| Crystal | Symmetry | Theory | Result |
|---|---|---|---|
| Sc2Si | #189 | r2SCAN | ρ 3.232 g/cc; average nearest-neighbour interatomic distance 2.805 Å; unit-cell parameter a 7.338 Å; c-axis length 3.899 Å; d_avg (Sc site to first-shell neighbours) 3.002 Å |
| Cl2HRb3 | #164 | PBEsol | lowest optical-branch frequency at the BZ center (negative for an imaginary mode) 46.34 cm-1; ⟨ε∞⟩ 2.535; static refractive index n(0) averaged over directions 1.592; extraordinary minus ordinary refractive index 0.000 |